Simulation summary

KSrP3O9 (P-1) by r2SCAN+rVV10 => mass per unit volume 3.09 g/cm³, decomposition energy ΔE_d (compound minus competing phases) 13 meV/atom, E_coh per atom 5.46 eV/atom
AuGaSe2 (No. 122) by HSE06 => calculated VBM–CBM gap 0.3 eV
MgB4 (No. 62) by HSE06, without spin-orbit coupling => calculated band-gap energy (E_g) in the PV cell 0.67 eV
V2GaSn2 (No. 64) by r²SCAN => magnetization M 0.0 μB per atom